HSE06 hybrid DFT run on ordered Hf0.5Zr0.5O2 (Pc, no. 7), (F(O)–W(Hf)) defect complex, polar orthorhombic phase, Hf and Zr in alternate (001) planes, charge 0, spin 3/2, on the O site with 2 Hf and 1 Zr at a mean 2.11 Å, about C1 symmetry finished: combined contribution of all fluorine atoms to the net spin magnetisation = 0.07 electrons, combined contribution of all hafnium atoms to the net spin magnetisation = 0.03 electrons, combined contribution of all oxygen atoms to the net spin magnetisation = 0.57 electrons, combined contribution of all tungsten atoms to the net spin magnetisation = 2.20 electrons, combined contribution of all zirconium atoms to the net spin magnetisation = 0.13 electrons